{"compound": "GeP2N4", "space_group": "Pna21", "system": "(011) surface", "method": "r2SCAN+rVV10", "γ_surf [J/m²]": 1.4}